[r2SCAN+rVV10] free-standing (110) slab of monoclinic (P21/c) HfO2 with 8 cation layers, each face with 3 O exchanged for NH per 38 Å² (remark: not checked against measurements; sensitive to the arrangement of H; the k-mesh can miss a band edge): electron affinity (from the bulk band edge, mean of both faces) = 0.83 eV
[LAK on r2SCAN geometries] InGaZnO4 in the amorphous phase, O atom (bonded to 1 In, 2 Ga and 1 Zn; 2.65 Å from the defect) at an O vacancy holding one H (charge +1; as H on metal; the missing O was bonded to 3 In and 1 Zn; nearest metals Zn at 1.8 Å, In at 2.2 Å, In at 2.3 Å, In at 2.5 Å and Zn at 3.0 Å) (remark: such values missed their lab check; a learned potential made the glass): quadrupole coupling C_Q of ¹⁷O = 1.34 MHz
[ωB97M-V//ωB97X-D3(BJ)] the reactant complex of the gas-phase insertion WOF4 + SiH2 → WO(SiH2F)F3, singlet (remark: not checked against measurements): enthalpy at 298 K relative to the separated reactants = -21.8 kJ/mol
[ωB97M-V//ωB97X-D3(BJ)] gaseous HfHF2, name: difluorohydridohafnium: change in the cation's energy on relaxing from the neutral's geometry = -0.47 eV, change in the anion's energy on relaxing from the neutral's geometry = 0.00 eV
[r2SCAN+rVV10] a free-standing (101) film of 8 cation layers cut from polar orthorhombic (Pca21) ZrO2, polar axis c, with 1 × (NH2⁻ added on the positive face and H⁺ added on the negative face) per 37 Å² cell (remark: not checked against measurements; sensitive to the arrangement of H; the k-mesh can miss a band edge): electron affinity (from the bulk band edge, polarization's positive face) = 1.96 eV, electron affinity (from the bulk band edge, polarization's negative face) = 1.79 eV
[harmonic transition-state theory on RPBE//rev-vdW-DF2] reaction CH* → C* + H* on Ni/Si-terminated NiSi(111) precovered with 7.8 Si per nm², surface cell area 1.16 nm² (remark: the surface itself rearranges): log10 of the forward rate constant in s⁻¹ (200 °C) = -7.8, log10 of the forward rate constant in s⁻¹ (300 °C) = -4.1, log10 of the forward rate constant in s⁻¹ (400 °C) = -1.5, log10 of the backward rate constant in s⁻¹ (300 °C, per site at unit coverages) = 0.5
[r²SCAN] amorphous oxide of Ga and Zn in the atomic ratio 2:1, O atom (bonded to 3 Ga; 2.86 Å from the defect) at an O vacancy holding one H (charge -1; as H on metal; the missing O was bonded to 3 Ga; nearest metals Ga at 1.4 Å, Ga at 1.6 Å, Ga at 2.2 Å, Ga at 3.4 Å and Zn at 3.4 Å) (remark: not checked against measurements; a learned potential made the glass; metals trap two of the electrons, and in HSE06 such forms are almost never as stable as charge +1; without the cell's charged background, about 0.2 eV higher per unit of positive charge; with the core hole its sign may differ): initial-state O 1s binding-energy shift (relative to its element's mean in the defect-free film) = -0.21 eV, initial-state O 1s binding-energy shift (relative to the same atom without the defect) = -0.11 eV
[r²SCAN] Pca2₁ ZrO2 with In on 6.25% and Ta on 6.25% of the cation sites, mechanically free, single Zr28In2Ta2O64 SQS, monodomain, long axis as 1, polarization as 3, sign of P taken from the fluorite reference (remark: not checked against measurements): piezoelectric constant e33 = -1.56 C/m², piezoelectric constant e31 = -2.34 C/m², piezoelectric constant e32 = -1.89 C/m², piezoelectric constant e15 = -0.34 C/m², piezoelectric constant e24 = 0.72 C/m²
[DD-RSH-CAM] c-Si, nitrogen at a substitutional site (N_Si) (remark: this method missed its lab check): transition level above valence band (+1/0) = 0.31 eV, transition level below conduction band (+1/0) = 0.78 eV, transition level above valence band (0/-1) = 0.82 eV, transition level below conduction band (0/-1) = 0.26 eV [experiment: Si (Fd-3m): defect level below the conduction band = 0.19 eV (for N, donor, off-center substitutional), defect level below the conduction band = 0.33 eV (for N, donor, off-center substitutional site)]
[HSE06] regular Si-Si bond with added 2 F near the interface of SiO2 on Si(001), in the amorphous SiO2, 0.2 Å away from interface 2 (remark: one site in one model; not checked against measurements): binding energy (positive if bound) relative to 2 free F atoms (charge 0 before and after) = 8.83 eV, binding energy (positive if bound) relative to 2 free F atoms (Fermi level at the VBM of Si) = 8.83 eV, binding energy (positive if bound) relative to 2 free F atoms (Fermi level at mid-gap of Si) = 8.83 eV, binding energy (positive if bound) relative to 2 free F atoms (Fermi level at the CBM of Si) = 8.83 eV
[transition-state theory on rev-vdW-DF2//r2SCAN+rVV10] amorphous TiO2 with 4.1 OH per nm², reaction O-H* + Hf(NMe2)4 → O-Hf(NMe2)3* + HNMe2 (Hf(NMe2)4 = tetrakis(dimethylamido)hafnium) at a full inhibitor layer of pyridine (bound by pyridine + H* → C5H6N*; 1.4 per nm²), 1.46 nm² cell, gas at 10 Pa (remark: not checked against measurements; from a constrained structure, not a true saddle; includes a rearrangement of the surface; one patch of a glass that a learned potential made; the reference layer relaxed to a lower form; with estimated vibrations): log10 of the net rate per site in s⁻¹, ignoring competing reactions (150 °C) = 2.9, log10 of the net rate per site in s⁻¹, ignoring competing reactions (250 °C) = 1.2, log10 of the net rate per site in s⁻¹, ignoring competing reactions (350 °C) = 0.0
[LDA] rutile-type TiO2 with 1 W on the Ti sublattice and 2 N on the O sublattice per 8-formula-unit cell, most stable configuration found, cell and ions fully relaxed, Cm symmetry, ideal rutile axes (a ≤ b) (remark: not checked against measurements): lattice constant a = 4.586 Å, lattice constant b = 4.586 Å, lattice constant c = 2.936 Å, volume per formula unit = 30.87 Å³, largest deviation of a cell angle from 90° = 0.6 degrees
[rev-vdW-DF2] Ta(CH3O)2(NH)(ads) → Ta(CH3O)2(ads) + NH(ads) on ε-TaN(10-11) (N termination) (remark: this method missed its lab check): activation barrier from the adsorbed reactant = 0.98 eV
[HSE06] zircon (ZrSiO4), interstitial phosphorus (P_i) diffusion, path: the lowest for long-range travel along one line, charge -1 (remark: not checked against measurements): migration barrier = 0.86 eV
[PBE0-D3(BJ)//ωB97X-D3(BJ)] gas-phase dissociation B(allyl)Me2 → BMe2 + allyl (remark: not checked against measurements): bond dissociation energy at 0 K = 3.55 eV
[harmonic transition-state theory on rev-vdW-DF2] the reaction Mo(N(CH3)2)4* → Mo(N(CH3)2)3* + N(CH3)2* on Mo(111) (remark: this method missed its lab check on barriers): log10 of the forward rate constant in s⁻¹ (200 °C) = 12.4, log10 of the forward rate constant in s⁻¹ (300 °C) = 12.4, log10 of the forward rate constant in s⁻¹ (400 °C) = 12.5, log10 of the backward rate constant in s⁻¹ (300 °C, per site at unit coverages) = -15.5, log10 of the reaction probability per collision from the gas (300 °C) = 0.0
[r2SCAN+rVV10] non-defect Hf-O bond near the interface of a-InGaZnO4 covered by a-HfO2, 2.3 Å into the amorphous HfO2 from interface 1, total charge 0, reaction: Hf-O + H2 → Hf-H + H-O (remark: one path at one site in one model; not checked against measurements): energy of the initial state relative to the neutral site alone and H2 in the gas = 1.18 eV, energy of the transition state relative to the neutral site alone and H2 in the gas = 1.55 eV, energy of the final state relative to the neutral site alone and H2 in the gas = 1.21 eV
[HSE06 on r2SCAN geometries] amorphous multicomponent oxide with In, Ga and Zn cations in a mole ratio of 1:3:2, nearest metal to an H on metal at an O vacancy holding one H (charge -1; with two electrons trapped on metals) (remark: such values missed their lab check; a learned potential made the glass; some sites may ionize in a larger cell; some sites aren't minima in HSE06; some sites include a lasting rearrangement of the glass; most sites are probably less stable than at charge +1): size of the quadrupole coupling C_Q of ⁶⁷Zn (mean over 6 sites where that is Zn) = 26.6 MHz, size of the quadrupole coupling C_Q of ⁶⁷Zn (lowest of 6 sites where that is Zn) = 11.5 MHz, size of the quadrupole coupling C_Q of ⁶⁷Zn (highest of 6 sites where that is Zn) = 40.5 MHz, scatter (1σ) of the size of the quadrupole coupling C_Q of ⁶⁷Zn (over 6 sites where that is Zn) = 10.0 MHz
[r²SCAN] amorphous oxide of In and Ga in the atomic ratio 2:1, O atom (bonded to 3 In and 1 Ga; 3.99 Å from the defect) at interstitial H (charge +1; as a hydroxyl; nearest metals In at 2.4 Å, In at 2.6 Å, In at 2.7 Å, In at 2.7 Å and Ga at 2.9 Å) (remark: such values missed their lab check; a learned potential made the glass): quadrupole coupling C_Q of ¹⁷O = -1.64 MHz, field-gradient asymmetry η = 0.44
[r²SCAN] amorphous In-Ga-Zn oxide (In:Ga:Zn = 1:4:1), Ga atom (bonded to 5 O at 1.87 to 2.04 Å) (the lower in coupling of 2 such), defect-free, quenched sample 1 (remark: such values missed their lab check; a learned potential made the glass): quadrupole coupling C_Q of ⁷¹Ga = -13.9 MHz, field-gradient asymmetry η = 0.49
[r2SCAN-D4/SMD//B3LYP-D4] cleavage of the Si-N bond in SiH(NH2)2-NHSiH3 (a model cluster for hydrogen-rich silicon nitride or polysilazane) by aqueous H3PO4, 3 additional explicit water molecules, 1 M etchant, associative mechanism (remark: this method missed its lab check): Gibbs energy of the reactant complex relative to the separated reactants (25 °C) = -7.1 kJ/mol, Gibbs energy of the first transition state relative to the separated reactants (Si-O forms, 25 °C) = -1.6 kJ/mol, Gibbs energy of the first intermediate relative to the separated reactants (adduct, 25 °C) = -39.3 kJ/mol, Gibbs energy of the second transition state relative to the separated reactants (2 H transfers, 25 °C) = -34.2 kJ/mol, Gibbs energy of the second intermediate relative to the separated reactants (adduct, 25 °C) = -72.4 kJ/mol, Gibbs energy of the third transition state relative to the separated reactants (Si-O forms and H transfer, 25 °C) = -50.0 kJ/mol
[r2SCAN on r2SCAN+rVV10 geometries] Ru(0001), with a quarter layer of O in hcp hollows (2×2), C atom (in C5H5; bonded to H and 2 C, and to Ru of the surface; C-C 1.43 to 1.47 Å, C-surface Ru 2.24 Å; one of 3 alike) of the adsorbed product of the step RuCp2 → Ru(C5H5)* + C5H5*, coverage 0.99 per nm² (remark: the product may have lower forms): Bader charge of C (ground state) = -0.12 e, Bader charge of C (with the core hole, counting its charge) = -1.21 e, adsorbate's gain of Bader electrons with the core hole (which overstates the charge transfer) = 0.85, range of the initial-state C 1s shifts over the like atoms (highest less lowest) = 0.20 eV
[rev-vdW-DF2//r2SCAN+rVV10] amorphous Si2N2O with 1.7 NH2, 3.4 OH and 3.4 NH per nm², etch step (*NH)2(*O)Si(OH) + HF(g) + H2O(g) → (*NH)(*O)SiF(OH) + *NH2 + H2O(g) (HF breaking the Si-N back bond, with H2O as the proton's relay), at the Si that starts bonded to O at 1.62, O at 1.66, N at 1.70 and N at 1.73 Å, whose 1.73 Å bond breaks, 1.18 nm² cell (remark: not checked against measurements; its edge-sharing tetrahedra may be unusually reactive; one patch of a glass that a learned potential made; one site of one small amorphous model; the surface is metastable, as it has a lower form): reaction energy (from the separated reactants to the separated products) = -1.00 eV, reaction energy (from the separated reactants to the adsorbed products, before desorption) = -1.67 eV, desorption energy of the gaseous product = 0.68 eV
[r²SCAN] rock salt Al0.83Sc0.17N with Gd on 2.08% of the cation sites, stress-free, one quasi-random Al39Sc8GdN48 cell (remark: not checked against measurements): lattice constant a = 4.161 Å
[ωB97M-V/C-PCM//B3LYP-D4 with no outer waters] substitution of H2O in [Cu(H2O)6]²⁺ by F⁻ to give [CuF(H2O)5]⁺ in water (remark: the same calculation in ωB97M-V/SMD missed its lab check): log10 of the binding constant at 25 °C = 18.5
[r²SCAN] O vacancy near the interface of orthorhombic HfO2(100) on amorphous SiO2, 0.3 Å into the orthorhombic HfO2 from interface 1, total charge +1, reaction: H in the O vacancy → the vacancy + H on a nearby anion (remark: one path at one site in one model; not checked against measurements): forward barrier = 1.27 eV, reverse barrier = 0.68 eV, reaction energy (final less initial state) = 0.59 eV
[r²SCAN] silicon dangling bond back-bonded to three oxygen atoms near the interface of SiO2 with Si0.75Ge0.25(001) coherently strained to Si, 3.6 Å into the amorphous SiO2 from interface 2, total charge 0, reaction: Si-F + H2O → Si-OH + HF (remark: one path at one site in one model; the products have a lower arrangement; not checked against measurements): reverse barrier = 0.65 eV, reaction energy (final less initial state) = 0.63 eV
[rev-vdW-DF2] the reaction CH3CH2CH* → CH3CH2C* + H* on Si-terminated TiSi(210) (axes b < c < a): C-H distance in the transition state (breaking bond) = 1.65 Å, magnitude of the transition state's imaginary frequency (rigid slab) = 1009 cm-1, net Bader charge on the adsorbate in the transition state = -1.38 e, zero-point correction to the forward barrier = -0.15 eV
[B2GP-PLYP-D3(BJ)//ωB97X-D3(BJ)] gas-phase dissociative electron attachment e⁻ + AlMe2(NCO) → AlMe(NCO)⁻ + CH3 (remark: not checked against measurements): thermochemical threshold energy at 0 K = 2.01 eV
[r²SCAN] H interstitial in a stack of amorphous HfO2 between two Ti3AlC(001) electrodes, 9.2 Å from the electrode surface plane at interface 1, inside amorphous HfO2, 7.2×10¹³ cm⁻² (remark: one site in one model; includes a wider rearrangement of the stack; only one void was searched; not checked against measurements): formation energy at the electrode's Fermi level (against H2 molecules) = -0.32 eV
[DD-PBE0 on HSE06 geometries] β-Si3N4, substitutional zinc impurity at the silicon site (Zn_Si), charge -1, spin 1/2, about Cs symmetry, nucleus: Si with 4 N at 1.73 to 1.74 Å, 3.34 Å from the atom with the most spin, mean of 2 alike (remark: the isotropic part lacks core polarization): isotropic ²⁹Si hyperfine coupling a = 2.66 MHz, axial ²⁹Si hyperfine coupling b (A∥ = a + 2b) = -0.59 MHz
[r2SCAN-D4//ωB97X-D3(BJ)] H atom loss from gaseous NH2OH to form H2NO, parent molecule: hydroxylamine (remark: not checked against measurements): bond dissociation energy at 0 K = 2.94 eV